Computed values

We ran DFT (r2SCAN) on As substituting for P in BaThP2O8 in C2/c (1 in 8) (remark: doubtful: the cell isn't fully relaxed) and found that its calculated largest spacing between adjacent energy levels near the Fermi level is 5.737 eV and its calculated HOMO-LUMO energy gap ΔE_HL is 5.737 eV.
We ran MACE-MPA-0 (machine-learned potential) on Co10Ni3Pt3 in Imm2 and found that its G_VRH is 108.6 GPa, its E_VRH is 279.3 GPa, its ω_max(Γ) of the simulation cell is 244.2 cm-1, its energy relative to the composition-weighted average of Co₅Pt₃ and Co₅Ni₃ in their Cmmm forms is 7.259 meV/atom, its Poisson's ratio (Voigt–Reuss–Hill average) is 0.287 and its polycrystalline longitudinal elastic wave velocity v_l is 5.573 km s⁻¹.
When the point defect S_{Br} (4-fold site) in Br₃SnTl in Cmcm, orthorhombic (1 of 18 replaced) is calculated with DFT (r2SCAN), the lattice parameter a is 4.492 Å, the b-axis lattice constant is 13.83 Å, the lattice constant c is 10.84 Å, the avg. dopant–NN distance (4 neighbors) is 2.848 Å and the atomic volume change ΔΩ/Ω_0 is -1.254 %.
We ran r2SCAN+SOC on P substituting for As in Cu3AsSe4 in P-43m (1 in 8) (remark: doubtful: it includes the strain energy of another functional's geometry) and found that its substitution energy E_sub is 0.11 eV.
We ran MGGAC on HfZn₃Zr₁₂ in P4/mmm, tetragonal and found that its near-Fermi-level density of states (DOS, window half-width ≈ 0.4 eV) is 0.951 states/eV per atom.
We ran DFT (r2SCAN) on the point defect V_{Rh}× (site 2 of 3) in As₃AuLa₂Rh₄ in P4̄m2, tetragonal (supercell size: 30 atoms, reference: pure elements) and found that its formation energy E_f is 1.26 eV.
When the point defect Ni_{Cu} in BCCuY in P4/nmm, tetragonal (1 of 8 replaced) is calculated with hybrid DFT (HSE06), the near-Fermi-level density of states (DOS, window half-width ≈ 0.4 eV) is 0.196 states/eV per atom.
We ran DFT (LDA) on B₂Fe₂La₃N₃ (100) in I4/mmm, tetragonal (7.3 Å slab) and found that its electron work function is 2.78 eV.